First-principles data

Task: estimate the DFT-r2SCAN result for KZn(CO3)F (P-6).
Answer: theoretical band gap Eg 4.85 eV

Task: estimate the r2SCAN+rVV10 result for NaAg2BiF6 (Fm-3m).
Answer: theoretical band gap Eg 1.72 eV

Task: estimate the DFT-HSE06 result for ZnNi(CN)4 (Cccm).
Answer: theoretical band gap Eg 4.31 eV

Q: What does DFT-r2SCAN give for KAuS (Pmma)?
A: The theoretical band gap Eg is 1.55 eV.